First-principles data

According to binary-encounter-Bethe (BEB) theory on G0W0 levels//ωB97X-D3(BJ), gaseous Sn(allyl)Me3 (name: (allyl)trimethyltin) (remark: this method missed its lab check) has a peak total electron-impact ionization cross section of 22.5 Å². According to PW6B95-D3(BJ)//ωB97X-D3(BJ), the post-reaction complex for the gas-phase silyl transfer WOF₄ + Si₂Cl₆ → WO(SiCl₃)F₃ + SiCl₃F (singlet spin state) (remark: not checked against measurements) has an enthalpy at 298 K relative to the separated reactants of -37.3 kJ/mol.